Calculated properties

LAK on r2SCAN geometries gives a Zn atom (bonded to 4 O; 3.10 Å from the defect) at interstitial H (charge -1; as H on metal; nearest metals Ga at 1.6 Å, In at 2.9 Å, Zn at 2.9 Å, In at 3.1 Å and Zn at 3.1 Å) in amorphous InGaZnO4 with a low mass density of 4.75 g cm⁻³ (remark: such values missed their lab check; a learned potential made the glass; the structure isn't a minimum in HSE06; usually not the lowest form at this charge; includes a lasting rearrangement of the glass) a quadrupole coupling C_Q of ⁶⁷Zn of 18.3 MHz.